Calculated properties

hydroxylated m-HfO2(-111) (2.3 terminal OH and 2.3 μ-OH per nm²), band of the bend of OH bonded to two Hf (the 2nd highest in wavenumber of 4 such; one mode per cell) at the reacting site after the step O-H* + SiCl4 → O-SiCl3* + HCl, 1.3 nm² surface cell | rev-vdW-DF2 (remark: such values missed their lab check in r2SCAN+rVV10; the product may have lower forms) | harmonic wavenumber: 986 cm-1
(0001)-oriented β-Si3N4 with 6.0 NH2 and 6.0 NH surface species per nm², band of the skeletal bend at CH bonded to two C and Ru (mixed with the bend of CH bonded to two C and Ru; skeletal bend at Ru bonded to five C and N; the higher in wavenumber of 2 such; 2 modes per cell) at the reacting site after the step N-H* + RuCp2 → N-Ru(C5H5)* + CpH, 1.5 nm² surface cell | GGA-PBEsol (remark: such values missed their lab check in r2SCAN+rVV10; the product may have lower forms) | harmonic wavenumber (intensity-weighted mean): 792 cm-1
α-cristobalite SiO2(101) with 4.9 single silanols per nm², band of the bend of OH bonded to Si (one mode per cell) at the reacting site after the step O-Hf(C5H5)(NMe2)(OH)* + H2O → O-Hf(C5H5)(OH)2* + HNMe2 (earlier: HfCp(NMe2)3 binds at O-H and loses NMe2 as HNMe2, then H2O replaces the grafted group's NMe2 with OH, releasing HNMe2), 1.6 nm² cell | rev-vdW-DF2 (remark: such values missed their lab check in r2SCAN+rVV10; the product may have lower forms) | harmonic wavenumber: 1063 cm-1
Si(100)-(2×1), with one NH2 and one H on each dimer, and every NH2 on the same side of the row, band of the umbrella of CH3 bonded to C (mixed with the wag of CH2 bonded to C and N; 3 modes per cell) at the reacting site after the step N-H* + Hf(NEtMe)4 → N-Hf(NEtMe)3* + HNEtMe, 1.2 nm² cell | r2SCAN+rVV10 (remark: the product may have lower forms) | harmonic wavenumber (intensity-weighted mean): 1376 cm-1
Ga1 N1, complex formed by a B atom occupying a Ga lattice site and a Mn atom occupying a Ga lattice site, charge +2, Cs symmetry, local vibrational mode: the highest of 8 found about its light atoms | PBEsol at r2SCAN's lattice | harmonic wavenumber: 931 cm-1
hydroxylated α-Al2O3(0001), with 15.3 bridging OH per nm², band of the antisymmetric Si-C stretch of CH3 bonded to Si (mixed with the Al-O stretch of OH bonded to two Al; rock of CH3 bonded to Si; 2 modes per cell) at the reacting site before the step O-SiMe3* + ZnEt2 → O-ZnEt* + SiMe3Et (earlier: SiMe3(NMe2) binds at O-H and loses NMe2 as HNMe2), 1.4 nm² cell | GGA-PBEsol (remark: such values missed their lab check in r2SCAN+rVV10) | harmonic wavenumber (intensity-weighted mean): 644 cm-1
amorphous InGaZnO4 with 6.9 OH per nm², band of the O-H stretch of weakly hydrogen-bonded OH bonded to Ga (one mode per cell) at the reacting site before the step O-H* + Si2Cl6 → O-Si(SiCl3)Cl2* + HCl (SiCl3 = trichlorosilyl), 1.2 nm² cell | rev-vdW-DF2 (remark: such values missed their lab check in r2SCAN+rVV10; one small patch, and a learned potential made the glass) | harmonic wavenumber: 3661 cm-1
bare Mo(110), band of the scissor of CH2 bonded to C and two Mo (one mode per cell) at the reacting site after the step Et* → CH2=CH2* + H* (earlier: Et is adsorbed alone), 1.1 nm² cell | GGA-PBEsol (remark: such values missed their lab check in r2SCAN+rVV10; the product may have lower forms) | harmonic wavenumber: 1336 cm-1